Crystal  Space group  Case  Method  Electron barrier height Φe from Si at the most stable surface calculated with HSE06 [eV]  VBO relative to Si (HSE06, lowest-energy facet, positive for a VBM below that of Si) [eV]  Lowest barrier to carrier injection from silicon with the HSE06 hybrid functional [eV]
(110)-oriented Ga2I3 surface  #14  against: Si  band alignment (HSE06, as a correction to r2SCAN+rVV10)  1.16  0.71  0.71